Task: estimate the MACE-MPA-0 (machine-learned potential) result for a (0 0 1) slab of ZrCu4S4 (space group #121) (d_slab = 16.0 Å).
Answer: E_surf 0.29 J/m^2

Task: estimate the GAM result for a (1 0 0) slab of Sn3In8 (space group #12) (d_slab = 15.3 Å) (remark: doubtful: it includes the strain energy of another functional's geometry).
Answer: E_surf 0.61 J/m^2